Simulation summary

ZrTcO₄ (zirconium technetium oxide) (No. 113)
functional: r2SCAN meta-GGA
G: 94 GPa
Young's modulus: 247 GPa